Within ωB97M-V/SMD//B3LYP-D4 with no outer waters, [Sn(C₆H₅O₇)(OH)₃]2- (solvent: water) (octahedral, singlet, ligand bound by 1 alcohol O and 2 carboxyl O, protonated at carboxyl O; ligand, in any protonation state: citrate) is found to have an intrinsic atomic orbital charge on Sn of 1.93 e, an intrinsic atomic orbital charge on the citrate ligand of -2.15 e, a mean intrinsic atomic orbital charge per hydroxide ligand of -0.59 e and an intrinsic atomic orbital charge on the most positive H of 0.386 e.